First-principles data

At the r²SCAN level, a (010)-oriented surface of Ba₃₂Ti₇SiN₃₂ (P1) (remark: may be polar) shows a surface energy of 0.64 J/m2.

According to r²SCAN, a (110)-oriented surface of ZrW₂ (Fd3̄m) has a surface energy of 3.19 J/m2.

At the r²SCAN+rVV10 level, a (102)-oriented surface of MgIn₂SnAs₄ (I4̄2m) shows a surface energy of 0.74 J/m2.

According to r²SCAN+rVV10, a (101)-oriented surface of vanadyl arsenate (VO(AsO₄)) (Pnma) has a surface energy of 0.66 J/m2.

According to r²SCAN, the (11-20) surface of Li6Zn4Si3O13 (P63) has a surface energy of 0.91 J/m2.

According to r²SCAN+U, a (112̄0)-oriented surface of TiVO₃ (R3c) has a surface energy of 1.64 J/m2.

According to r²SCAN, a (301)-oriented surface of germanium disulfide (GeS₂) (I4₁/acd) (remark: may be polar) has a surface energy of 0.51 J/m2.

According to r²SCAN, a (061)-oriented surface of NaSi₆N₄ (Cc) (remark: may be polar) has a surface energy of 1.60 J/m2.